Simulation summary

[rev-vdW-DF2] monoclinic MoWO4Br4 [Pm, monoclinic]: avg. interlayer spacing = 8.469 angstrom
[r²SCAN+D3(BJ)] monoclinic Sb6SSe4Te4 [Cm, monoclinic]: avg. interlayer spacing = 9.967 angstrom
[PBE+D3(BJ)] WMoS4 [Pm]: avg. interlayer spacing = 6.008 angstrom
[PBE+D3(BJ)] Bi5SbSeTe8 [Cm]: avg. interlayer spacing = 10.00 angstrom